rev-vdW-DF2 predicts that the band of the bend of OH bonded to Si (mixed with the Si-O stretch of OH bonded to Si; motion of the slab's own bonds; the lower in wavenumber of 2 such; 3 modes per cell) at the reacting site after the step Zn-O-H* + HfCl4 → Zn-O-HfCl3* + HCl (earlier: ZnMe2 binds at O-H and loses Me as CH4, then H2O replaces the grafted group's Me with OH, releasing CH4) on α-cristobalite SiO2(101) with 4.9 single silanols per nm² (1.6 nm² cell) (remark: not checked against measurements; the product may have lower forms) has a per-cell infrared absorption intensity for light polarized normal to the surface of 360 km/mol.